{"compound": "Y3Sc4InN8", "space_group": "P-4m2", "system": "point defect V_Sc^0 (site 1 of 3), supercell size: 32 atoms", "method": "LDA", "remark": "doubtful: the moment doesn't fit the electron count, so bands are partly filled on this k-mesh", "theoretical largest gap near EF [eV]": 0.671, "theoretical E_gap (HOMO-LUMO) [eV]": 0.000}
{"compound": "PbTe2", "space_group": "Pnnm", "system": "(001)-oriented surface, 4.7 Å thick film", "method": "HSE", "remark": "doubtful: it includes the strain energy of another functional's geometry", "surface energy σ [J m⁻²]": 0.11}
{"compound": "Pb7Se6Te", "space_group": "C2/m", "system": "(001)-oriented surface, 9.6 Å thick film", "method": "HSE", "theoretical Eg^dir [eV]": 1.446}
{"compound": "Y4CoAg", "space_group": "C2/c", "system": "(100) surface, 8.1 Å film", "method": "GGA-PBEsol", "average nearest-neighbor distance ⟨dNN⟩ [angstrom]": 2.719, "shortest interatomic distance d_min [angstrom]": 2.528}
{"compound": "TiSi7C8", "space_group": "P3m1", "method": "r²SCAN", "a-axis length [angstrom]": 3.100, "lattice constant c [angstrom]": 20.49}
{"compound": "Rb2PdH4", "space_group": "I4/mmm", "method": "HISS", "bulk modulus B0 [GPa]": 14}
{"compound": "α-Ga2O3", "space_group": "R-3c", "system": "point defect Zn_Ga, on 1 of 16 sublattice sites", "method": "GGA-PBEsol", "a-axis length [angstrom]": 5.013, "lattice constant c [angstrom]": 13.48, "mean dopant-site bond length (CN = 6) [angstrom]": 2.067, "volume change per atom [%]": 0.455}
{"compound": "Pt3TeS3Se2", "space_group": "P3m1", "system": "point defect V_Te^0, 36-atom simulation cell, with respect to the elemental phases", "method": "r2SCAN+rVV10", "E_f [eV]": 1.64}
{"compound": "TiTa2C2", "space_group": "C2/c", "system": "(110)-oriented surface, 4.4 Å thick film", "method": "HSE", "theoretical bandgap [eV]": 0.00}
{"compound": "Hf4Ti2SiGe3", "space_group": "Amm2", "method": "HISS", "V/N [Å³ per atom]": 17.5}
{"compound": "La6IrSn2", "space_group": "P-62m", "system": "(10-10)-oriented surface, 22.0 Å thick film", "method": "r²SCAN", "work function φ [eV]": 2.52}
{"compound": "LaPtPdGa2", "space_group": "Cmme", "system": "point defect Ag_Pt, on 1 of 6 sublattice sites", "method": "GGA-PBEsol", "electronic density of states near the Fermi level (within about 0.4 eV) [states/eV per atom]": 0.624}
{"compound": "Y4Zr3O12", "space_group": "P-1", "system": "vanadium replacing Zr (site 2 of 2), on 1 of 6 sublattice sites", "method": "BEEF-vdW", "remark": "doubtful", "theoretical largest gap near EF [eV]": 1.962}
{"compound": "Mn2Co21B6", "space_group": "Fm-3m", "system": "point defect Zn_Co (3-fold site), on 1 of 21 sublattice sites", "method": "r2SCAN+rVV10", "remark": "doubtful: it includes the strain energy of another functional's geometry", "ΔE_sub [eV]": 0.39}
{"compound": "CdZrF6", "space_group": "Fm-3m", "system": "(001)-oriented surface, 12.7 Å thick film", "method": "r2SCAN+rVV10", "electron affinity (EA) [eV]": 3.75}
{"compound": "HgZn7S4Te4", "space_group": "P3m1", "system": "point defect As_Te (site 4 of 4), on 1 of 12 sublattice sites", "method": "B3LYP", "remark": "doubtful", "net spin magnetisation per cell [Bohr magnetons]": 0.000, "maximum site-projected spin moment [Bohr magnetons]": 0.125}